DFT results

We ran r2SCAN on GeNi2O4 (space group I-42m) and found that its theoretical band gap is 0.00 eV.
We ran HSE06 on alpha-GeTe (space group R3m) (-2.4% biaxial strain in the (0001) plane, other dimensions held) (remark: doubtful: the step to a band edge, which was taken from another method's bands, may not hold here) and found that its theoretical band gap is 0.21 eV. Measurements on unstrained GeTe (R3m) find an optical gap of 0.8 eV (crystalline, approximate absorption edge, probably Burstein-shifted above the true gap).
When Al3BN4 (space group P3m1) is calculated with GW (G0W0@PBEsol), the theoretical band gap is 6.03 eV.
When an ultrathin sheet of Zr2SSe3 is calculated with LDA, the theoretical band gap is 0.30 eV.
We ran rev-vdW-DF2 on Ca3SnI8 (space group P3m1) (+0.5% biaxial strain in the (0001) plane) and found that its theoretical band gap is 2.05 eV.
We ran PBEsol on InAlN2 (space group P3m1) and found that its theoretical band gap is 0.93 eV. Experimentally, Al0.5In0.5N (alloy, wurtzite, P63mc) has an optical gap of 2.56 eV (film, sputtered on sapphire, degenerate n-type 10^20-10^21 cm-3, Burstein-Moss shifted).
We ran WC on Cd2SSe (space group P4/mmm) (+1% biaxial strain in the (001) plane) and found that its theoretical band gap is 0.00 eV.
We ran LAK on GaNbO4 (space group P21/c) (on the lattice of AlNbO4) and found that its theoretical band gap is 2.35 eV.